r²SCAN+rVV10 run on otherwise clean AlAs(110), reaction C2H5* → H* + C2H4(g) (β-hydride elimination; the group's β H atom goes to a surface As atom that is bonded to its site) at two bonded surface atoms (Al-C2H5 and bare As), 1.36 nm² cell finished: d(H–As) at the TS (bond formed) = 1.61 Å, TS bond length of the C–H bond that is cleaved = 1.82 Å, TS bond length of the shorter of the two Al–C bonds that are cleaved = 2.03 Å, TS bond length of the longer of the two Al–C bonds that are cleaved = 2.84 Å, lower bound on the magnitude of the imaginary frequency at the transition state = 687 cm^-1